HSE06+D3(BJ)//r2SCAN+rVV10 run on Mo_6 cluster on the clean α-Al2O3(0001) surface, best structure from the search, no reaction with the substrate (remark: the same calculation in r2SCAN+rVV10 missed its lab check; the flat form isn't level) finished: binding energy per atom against isolated adatoms (positive if bound) = 2.20 eV, binding energy per atom against free atoms (positive if bound) = 3.54 eV, energy to split into adsorbed clusters of 4 and 2 atoms = 3.04 eV
LDA run on tetragonal (P42/nmc) HfO2 with Zr on 50% of the cation sites, with the dopants filling adjacent cation planes in turn, normal to the polar phase's b axis, stress-free, Hf16Zr16O64 cell (remark: the same calculation in r2SCAN+rVV10 missed its lab check; functionals disagree widely) finished: mean static permittivity (at fixed strain) = 46.6, lowest principal static permittivity (at fixed strain) = 19.1, middle principal static permittivity (at fixed strain) = 59.3, highest principal static permittivity (at fixed strain) = 61.2